Calculated properties

Formula & Case & Method & Remark & Result \\
\hline
wurtzite AlN & palladium at the aluminum position, charge -1, spin 1, about Cs symmetry, nucleus: N with 3 Al at 1.81 to 1.85 Å and 1 Pd at 2.14 Å, 2.14 Å from the atom with the most spin, mean of 2 alike & PBEsol on HSE06 geometries & - & ¹⁴N isotropic hyperfine coupling constant 2.59 MHz; nitrogen-14 anisotropic hyperfine parameter (A∥ − a)/2 2.36 MHz; C$_Q$(¹⁴N) 1.23 MHz; spin-up minus spin-down electron count in the atom's Voronoi cell 0.135 electrons \\
hexagonal BN & beryllium-carbon pair (Be$_{\mathrm{B}}$–C$_{\mathrm{N}}$), at the measured lattice, charge 0, spin 1, about C2v symmetry, nucleus: N with 3 B at 1.44 to 1.46 Å, 2.4 Å from the atom with the most spin, mean of 2 alike & hybrid DFT (HSE06) & the ground state is unsure & ¹⁴N isotropic hyperfine coupling constant 7.03 MHz; nitrogen-14 anisotropic hyperfine parameter (A∥ − a)/2 -1.19 MHz; C$_Q$(¹⁴N) 0.21 MHz; quadrupolar asymmetry parameter η$_Q$ 0.55; spin-up minus spin-down electron count in the atom's Voronoi cell 0.074 electrons; PAW-sphere s spin population of the atom 0.006 electrons \\
α-GaN & boron-beryllium pair (B$_{\mathrm{Ga}}$–Be$_{\mathrm{Ga}}$), charge 0, spin 1/2, about Cs symmetry, nucleus: N with 1 B at 1.67 Å and 3 Ga at 1.98 to 2.00 Å, 2.51 Å from the atom with the most spin & DD-PBE0 on HSE06 geometries & - & ¹⁴N isotropic hyperfine coupling constant 16.5 MHz; nitrogen-14 anisotropic hyperfine parameter (A∥ − a)/2 4.78 MHz; C$_Q$(¹⁴N) 1.07 MHz; spin-up minus spin-down electron count in the atom's Voronoi cell 0.090 electrons \\